DFT results

We ran r²SCAN on a complex of Sn substituting for In and the In vacancy (SnIn–VIn) in InGaZnO4 (IGZO) (P2/m) (Ga/Zn row ordering, q = -2, In site with 6 O neighbors at 2.15–2.21 Å plus In site with 6 O neighbors at 2.17–2.23 Å) and found that its q_Bader(O) for one atom 3.5 Å from the defect center is -1.29 e, its q_Bader(O) for one atom 3.6 Å from the defect center is -1.31 e, its q_Bader(O) for one atom 3.8 Å from the defect center is -1.26 e, its q_Bader(O) for one atom 3.9 Å from the defect center is -1.29 e, its q_Bader(In) for one atom 4.2 Å from the defect center is 1.94 e and its q_Bader(In) for one atom 4.3 Å from the defect center is 1.93 e. When the aqueous cleavage of the Si-O bond of Si(OSiH3)2(NH2)-OSiH3 (a cluster model of silicon oxynitride) by OH⁻ (3 further explicit waters, etchant at 1 mol/L, associative path) is calculated with PBE0-D3(BJ)/SMD//B3LYP-D4 (remark: this method missed its lab check; the change with temperature is unreliable), the decadic logarithm of the Eyring–Polanyi rate per bond in s⁻¹ at 80 °C with etchant at 1 mol dm⁻³ is 3.4. We ran harmonic transition-state theory on optB88-vdW//rev-vdW-DF2 on the reaction Ru(acac)3* + O* → Ru(CH3C(O)CHC(CH2)O)(acac)2* + OH* on Ru(0001) precovered with 5.0 O per nm² (1.59 nm² cell, acac: acetylacetonate) (remark: the same calculation in rev-vdW-DF2 missed its lab check on clean surfaces' barriers; may be too fast, as any rise to the separated fragments isn't counted) and found that its log10(kf/s⁻¹) at 200 °C, per site at unit coverages is 3.2, its log10(kf/s⁻¹) at 300 °C, per site at unit coverages is 4.9 and its log10(kf/s⁻¹) at 400 °C, per site at unit coverages is 6.0. We ran HSE on In substituting for Hf (InHf) in monoclinic hafnium oxide (remark: a charge may not be stable; the host's gap may be too narrow; not checked against measurements) and found that its (2+/+) CTL above the VBM is 0.21 eV and its (2+/+) CTL below the CBM is 5.47 eV. We ran optB88-vdW//rev-vdW-DF2 on SiF3CH3 adsorbate on NiSi2(111), Si-terminated (remark: the same calculation in rev-vdW-DF2 missed its lab check) and found that its adsorption energy E_ads (negative = bound) is -0.36 eV and its formation energy with CH4(g), SiH4(g), HF(g) and H2(g) as reference species is -4.38 eV. We ran r2SCAN+rVV10 on single Ru atom on free-standing ML 1H-MoTe2 with one empty Te column (relaxed adsorbed position, 61 atoms per periodic cell of the sheet) and found that its HOMO energy relative to the vacuum level on the atom's side is -5.04 eV and its E_LUMO − E_vac (atom side) is -4.19 eV. We ran B2GP-PLYP-D3(BJ)//ωB97X-D3(BJ) on the splitting of a free RhH(PF3)2 molecule into neutral Rh(PF3)2 and H fragments (remark: not checked against measurements) and found that its bond cleavage energy at 0 K is 2.72 eV. When the S interstitial (S(i)) in RuAl (ruthenium aluminide) (Pm-3m) (S incorporated from H2S with loss of H2, at its preferred site coordinated to 2 Al and 4 Ru) is calculated with RPBE on rescaled r2SCAN geometries (remark: not checked against measurements), the solution energy without ZPE correction is 3.13 eV and the solution energy including r2SCAN zero-point energy is 3.08 eV. We ran r²SCAN on a Zn atom (bonded to 4 O; 2.85 Å from the defect) at an O vacancy holding two H (charge 0; as two H on metals; the missing O was bonded to 3 In and 1 Zn; nearest metals In at 2.1 Å, Zn at 2.1 Å, In at 2.2 Å, In at 2.6 Å and Zn at 2.9 Å) in amorphous In-Zn oxide (In:Zn = 1:3) (remark: not checked against measurements; a learned potential made the glass; with the core hole its sign may differ) and found that its initial-state Zn 1s binding energy relative to the average for zinc in the defect-free film is 0.56 eV and its change in the atom's initial-state Zn 1s binding energy on introducing the defect is 0.10 eV. We ran RPBE//rev-vdW-DF2 on the reaction SiI3N(C(CH3)(NCH3))(CH3)* → SiI2N(C(CH3)(NCH3))(CH3)* + I* on Ni-terminated δ-Ni2Si(100) (axes b < a < c) and found that its ETS − E(gas-phase reactant) is 0.07 eV. When the Lomer edge dislocation in Si (Fd-3m) (Burgers vector 1/2⟨110⟩, line along ⟨110⟩, glide plane (001), core structure: 5/7 ring, dipole array with cores 19 Å apart) is calculated with r²SCAN (remark: not checked against measurements; depends a little on where the elastic correction puts the line; the crystal between the cell's cores is strongly sheared), the core energy for a core radius of one Burgers vector is 0.137 eV/Å. When a C atom (in C6H16NSi; bonded to 3 H and C; one of 4 alike) of reacted SiH3(NiPr2) (split into C6H16NSi (on Cu) and H (on Cu)) on pristine Cu(111) (at a coverage of 1.14/nm²) is calculated with r2SCAN ΔSCF on r2SCAN+rVV10 geometries (remark: its lab check passed, but had no case like this; other products may be lower; the hole is probably overscreened in this small cell; a charge-transfer final state, so the main line may lie higher), the Fermi-referenced C 1s XPS binding energy calibrated to a single measured peak is 285.36 eV. We ran r²SCAN on Ru at the coincidence interface of Rh(111) with Ti-terminated TiN(111) (substituting on the most compressed Rh site, one solute atom per 1.00 nm², matched at 16:13 surface cells, rotated by 13.9°, TiN strained by -0.4% and -0.4%) (remark: not checked against measurements; an idealized interface, with no sites tried inside the TiN) and found that its E_seg relative to a substitutional site in bulk Rh (negative if bound) is 0.10 eV. When the band of the symmetric Si-O stretch of OH bonded to Si (mixed with the motion of the slab's own bonds; one mode per cell) at the reacting site after the step O-H* + SiMe3Cl → O-SiMe3* + HCl on a-SiO2 with 4.1 surface OH sites per nm² (computational cell 1.5 nm² in area) is calculated with GGA-PBEsol (remark: such values missed their lab check in r2SCAN+rVV10; one small patch, and a learned potential made the glass; the product may have lower forms), the harm. freq. is 877 cm⁻¹. We ran GGA-PBEsol on W diffusing interstitially in hexagonal gallium nitride (path: the lowest for long-range travel within one plane, charge +2) (remark: a rival form or path lies close; the supercell may bias an open shell's anisotropy; not checked against measurements) and found that its strain derivative of the migration barrier for biaxial strain in the (001) plane (tensile positive) is -134 meV/%, its min. dE_m/dε over orientations (uniaxial stress ∥ [100], tensile ε > 0) is -72 meV/% and its max. dE_m/dε over orientations (uniaxial stress ∥ [100], tensile ε > 0) is -27 meV/%. When wurtzite AlN co-doped with 12.5% Mg and 12.5% Hf on the cation sublattice, with the dopants restricted to every other basal plane (fully relaxed Al36Mg6Hf6N48 supercell) is calculated with LDA (remark: the same calculation in r2SCAN+rVV10 missed its lab check), the kt^2 is 12.1 %. We ran RPBE on interstitial N at the coincidence interface of tetragonal MoSi2(110) with Ti-terminated TiN(111) (one solute atom per 0.71 nm², matched at 4:9 surface cells, rotated by 0.1°, TiN strained by 0.9% and 0.6%) (remark: the same calculation in r2SCAN missed its lab check; an idealized interface, with no sites tried inside the TiN; the conductor would break within itself first) and found that its Rice-Wang change in cleavage work per impurity atom (negative when embrittling), impurity left on the TiN side of the cleaved interface is -2.06 eV. We ran transition-state theory on rev-vdW-DF2//r2SCAN+rVV10 on the reaction O-H* + MoOCl4 → O-MoCl4(OH)* on 4H-SiC(0001) slab with every top-layer silicon atom terminated by one OH group (0.98 nm² periodic slab, gas held at 10 Pa) (remark: this method missed its lab check on sticking probabilities; a lower path may exist; an electron probably moves on adsorption; on the hexagonally stacked one of this polytype's two terraces; with estimated vibrations) and found that its log10(k/s⁻¹) from the adsorbed state at 250 °C is -0.2. We ran r2SCAN+rVV10//rev-vdW-DF2 on C2H2* → CHC* + H* on the Al-terminated Al3Ti(110) surface (remark: not checked against measurements) and found that its reaction energy with each species adsorbed separately is 0.61 eV. When the splitting of a free GaOBr molecule into neutral GaBr and O fragments is calculated with CCSD(T)//ωB97X-D3(BJ) (remark: not checked against measurements), the bond cleavage energy at 0 K is 3.22 eV. When a two-layer H-MoTe2 slab in parallel orientation shearing from AbA-BcB to AbA-CaC stacking order (at 2 GPa vertical pressure, sites listed from the bottom up, capitals for anions) is calculated with rev-vdW-DF2 (remark: the same calculation in r2SCAN+rVV10 missed its lab check; sensitive to the choice of valence shells), the Frenkel–Kontorova width of a shear-type domain wall is 2.39 nm. When wurtzite AlN with Mg on 16.7% of the cation sites and Ti on 16.7% of the cation sites ((0001) film at +1% biaxial strain, one quasi-random Al32Mg8Ti8N48 cell, single domain) is calculated with r2SCAN+rVV10 (remark: not checked against measurements), the elastic tensor component C11 is 320 GPa, the elastic tensor component C12 is 131 GPa, the elastic tensor component C13 is 120 GPa, the elastic tensor component C33 is 227 GPa and the elastic tensor component C44 is 108 GPa. When an isolated pair of neutral Al and Os atoms (lowest electronic state found, head-on collision, by centre-of-mass energy) is calculated with scalar-relativistic MP2 (remark: not checked against measurements; lacks spin-orbit coupling, which matters here), the internuclear separation at closest approach for E = 1 eV is 1.775 Å, the internuclear separation at closest approach for E = 3 eV is 1.691 Å, the internuclear separation at closest approach for E = 10 eV is 1.520 Å, the internuclear separation at closest approach for E = 30 eV is 1.293 Å and the internuclear separation at closest approach for E = 100 eV is 1.026 Å. We ran ωB97M-V//ωB97X-D3(BJ) on the gas-phase dissociative ionization e⁻ + InMe2(CH2tBu) → InMe(CH2tBu)⁺ + CH3 + 2 e⁻ (remark: not checked against measurements) and found that its thermodynamic threshold energy at 0 K is 8.28 eV.